Formula	Space group	Case	Method	Remark	Result
Fe3CoB2	Fmm2	Mn substituting for Fe (next to 4 B, 3 Co and 8 Fe), under +1.6% of biaxial strain in the (010) plane ({110} on the underlying tetragonal axes), 16.7% Mn	PBE	-	density of states within about 0.4 eV of the Fermi level 0.853 states/eV per atom; spin polarisation near the Fermi level 0.27 %; net spin moment of the cell 11.17 μB; largest spin moment on one atom 1.762 μB
orthorhombic TaWMo2P4	Pmm2	boron atom occupying a phosphorus lattice site (next to 2 Mo and 4 Ta), 12.5% B	LDA	-	density of states within about 0.4 eV of the Fermi level 0.372 states/eV per atom
monoclinic Ag3O4	P2_1/c	-	PBEsol	doubtful	density of states within about 0.4 eV of the Fermi level 0.410 states/eV per atom
B1 TiC	-	-	LDA	-	density of states within about 0.4 eV of the Fermi level 0.163 states/eV per atom
beta-MoB2	R-3m	neutral N interstitial, 24-atom cell	PBEsol	-	density of states within about 0.4 eV of the Fermi level 0.220 states/eV per atom
monoclinic La2Pt3AuSi4	C2	neutral vacant lanthanum site (next to 2 Au, 8 Pt and 8 Si), 30-atom cell	PBEsol	-	density of states within about 0.4 eV of the Fermi level 0.417 states/eV per atom
FeCo2PtNi4	P-4m2	neutral Co-on-Fe antisite, 32-atom cell	PBEsol	-	density of states within about 0.4 eV of the Fermi level 1.153 states/eV per atom; spin polarisation near the Fermi level -54.59 %; net spin moment of the cell 34.78 μB; largest spin moment on one atom 2.691 μB
Pd3BiSbSe2	C2/m	-	r2SCAN	-	density of states within about 0.4 eV of the Fermi level 0.316 states/eV per atom
HfZrTiN3	P3m1	-	optB88-vdW	-	density of states within about 0.4 eV of the Fermi level 0.341 states/eV per atom
tetragonal Ba2TiRuO6	P4/mmm	niobium atom occupying a titanium lattice site, 1 in 4	r2SCAN	-	density of states within about 0.4 eV of the Fermi level 0.163 states/eV per atom; spin polarisation near the Fermi level -61.03 %; largest spin moment on one atom 1.030 μB
tetragonal La4AgHgCu2Sb8	I-42m	-	PBEsol	doubtful	density of states within about 0.4 eV of the Fermi level 0.201 states/eV per atom
hexagonal close-packed Mg	-	substitutional silicon atom, 2.78% Si	LDA	-	density of states within about 0.4 eV of the Fermi level 0.338 states/eV per atom
monoclinic Ti3NbSi8	Cm	hafnium atom occupying a titanium lattice site (site 1 of 2), 1 in 6	AM05	-	density of states within about 0.4 eV of the Fermi level 0.356 states/eV per atom
monoclinic ordered Sn0.125Si0.375Ge0.5	Cm	boron atom occupying a silicon lattice site (site 1 of 3), 1 in 12	LDA	-	density of states within about 0.4 eV of the Fermi level 0.108 states/eV per atom
tetragonal WIrO4	I4_1md	neutral iridium antisite on the tungsten site, 24-atom cell	PBE	-	density of states within about 0.4 eV of the Fermi level 0.407 states/eV per atom
orthorhombic TaW3Si8	Pmmm	-	r2SCAN	-	density of states within about 0.4 eV of the Fermi level 0.195 states/eV per atom